Au2Zn2In (space group P4/mbm), (100) surface, 11.7 Å film
functional: r2SCAN
surface energy: 0.74 J m⁻²